Computed values

1. alpha-cristobalite SiO2 (101) surface carrying 4.9 × 10¹⁴ single silanols/cm², band of the bend of OH bonded to Si (mixed with the Si-O stretch of OH bonded to Si; one mode per cell) at the reacting site after the step O-H* + Ir(MeCp)(chd) → O-Ir(chd)* + MeCpH (chd = 1,3-cyclohexadiene), supercell cross-section 1.6 nm²: rev-vdW-DF2 (remark: such values missed their lab check in r2SCAN+rVV10; the product may have lower forms) ω_harm 864 cm⁻¹
2. GaN, iron on the gallium site adjacent to zinc on the gallium site, charge -1, spin 5/2, about Cs symmetry, nucleus: Fe with 4 N at 1.92 to 1.98 Å, part of the defect and with the most spin: HSE06 (remark: transition-metal guests' couplings missed their lab check; the orbital term is left out, and may be large) isotropic ⁵⁷Fe hyperfine coupling constant A_iso -15.2 MHz, iron-57 axial hyperfine constant (A∥ − A_iso)/2 -0.12 MHz
3. gas-phase ligand redistribution reaction Si(CH3)3(N(CH3)2) + SiCl(CH3)3 → SiCl(CH3)2(N(CH3)2) + Si(CH3)4: transition-state theory with Eckart tunneling on PW6B95-D3(BJ)//ωB97X-D3(BJ) (remark: not checked against measurements) log₁₀ of the second-order rate constant (cm³ molecule⁻¹ s⁻¹) in the infinite-pressure limit at 100 °C -45.6, log₁₀ of the second-order rate constant (cm³ molecule⁻¹ s⁻¹) in the infinite-pressure limit at 200 °C -39.3, log₁₀ of the second-order rate constant (cm³ molecule⁻¹ s⁻¹) in the infinite-pressure limit at 300 °C -35.2, log₁₀ of the second-order rate constant (cm³ molecule⁻¹ s⁻¹) in the infinite-pressure limit at 400 °C -32.3
4. H12Si108 model of a-Si:H with 10% H, reaction Si-H + CH3OH → Si-OCH3 + H2 of one molecule with one Si-H bond, one bond of length 1.49 Å picked for a low product, attacked Si linked to 1 H and 3 Si, leaving H linked to 1 Si: r2SCAN+rVV10 (remark: this method missed its lab check on reaction energies; a learned potential made the glass; some cells of the glass have a lower form) overall reaction energy from the separated molecule and glass to the reacted glass and gaseous by-product (negative if exothermic) -0.81 eV
5. amorphous GaZnO_x (Ga/Zn = 1/1), O atom (bonded to 2 Ga and 1 Zn at 1.87 to 1.92 Å), quenched structure 7, no defects: HSE06 on r2SCAN geometries (remark: such values missed their lab check; a learned potential made the glass) ¹⁷O quadrupole coupling constant (C_Q) 4.81 MHz
6. otherwise H-covered Si(001)-2×1, with its top layer of Ge, reaction Ga(C2H5)2* → GaH(C2H5)* + C2H4(g) (β-hydride elimination; the group's β H atom goes to the Ga atom that bore the alkyl) at the two atoms of one dimer (Ge-Ga(C2H5)2 and Ge-H), slab area 2.36 nm² per cell: HSE06-D3(BJ)//r2SCAN+rVV10 (remark: its k-points omit Γ, so the gap may be too wide) calculated pre-reaction bandgap of the thin slab with surface states included 2.45 eV, highest occupied orbital energy E_HOMO of the unreacted slab (vacuum level at zero) -5.31 eV, vacuum-aligned lowest empty level of the slab before the surface reaction -2.86 eV, calculated HOMO–LUMO gap of the thin slab at the TS (including surface states) 2.45 eV, calculated final-state band gap Eg of the thin slab (with surface states, without any gas-phase product) 2.45 eV, slab HOMO energy vs. vacuum after reaction (any gas-phase product removed) -5.40 eV
7. Si3H8* → SiH3SiH2* + SiH3* on Br-precovered, Si-terminated TaSi2(10-12) (7.9 Br/nm²), cell cross-section 1.53 nm^2: optB88-vdW//rev-vdW-DF2 (remark: the same calculation in rev-vdW-DF2 missed its lab check on clean surfaces' barriers; the layer has a lower arrangement that the search missed; the surface itself rearranges; the layer rearranges into a higher form than its reference, and a lower one may exist; may include a further rebuilding of the surface; only an estimate, as no saddle converged; it binds differently on the clean surface; the clean surface's value is doubtful) coverage-induced shift of the transition-state energy from its clean-surface value, both relative to the gas phase 3.04 eV
8. gaseous PtF6, 10 Pa in a N2 background of 100 Pa: unimolecular rate theory on CCSD(T)//PBE0-D3(BJ) (remark: the same calculation in ωB97M-V missed its lab check on main-group rates; spin-orbit coupling is treated only roughly) log10 of an upper bound on the summed rates of all one-step unimolecular decomposition channels in s⁻¹ at 100 °C -7.7, log10 of an upper bound on the summed rates of all one-step unimolecular decomposition channels in s⁻¹ at 200 °C -3.0, log10 of an upper bound on the summed rates of all one-step unimolecular decomposition channels in s⁻¹ at 300 °C -0.2, log10 of an upper bound on the summed rates of all one-step unimolecular decomposition channels in s⁻¹ at 400 °C 1.7, temperature where the upper bound to the summed rate of one-step unimolecular decomposition pathways equals 0.01 s⁻¹ 230 °C